formula & space group & functional & volume [Å³/atom] \\
\hline
Ti2VS2Se4 & P3m1 & rev-vdW-DF2 & 20.7 \\
BaMg2Ni3 & P4/mmm & HSE06 hybrid DFT & 17.5 \\
Sr₃Al₂Cd₄ & C2/m & PET-OMat-S (machine-learned potential) & 29.0 \\
NbRu₈ & I4/mmm & PET-OMat-S (machine-learned potential) & 14.3 \\